Calculated properties

an O vacancy near the interface of amorphous Al2O3 on bixbyite In2O3(001), 7.3 Å into the bixbyite In2O3 from interface 1 by r2SCAN (remark: one site in one model; one charge is only metastable; the same calculation in HSE06 missed its lab check) → ε(+2/+1) relative to the valence band maximum of bixbyite In2O3 1.89 eV, ε(+1/0) relative to the valence band maximum of bixbyite In2O3 1.94 eV